Computed values

[PET-OMAD-S (machine-learned potential)] Al1 As1 Cd1 S1 (#160): bulk modulus = 64 GPa
[PBEsol] Pb5Sn3Se8 (R-3m), on the lattice of Cd5Sn3Se8: lowest optical phonon at the zone centre (negative if imaginary) = 27.85 cm⁻¹
[HSE06] Al1 C1 N1 Si1 (#156), (0001) in-plane biaxial strain of +1.2%: calculated smallest direct gap = 5.272 eV
[DD-PBE0] potassium thallium vanadium selenide (K2TlVSe4) (#121), uniaxially strained by -2% along [001]: calculated band gap = 2.46 eV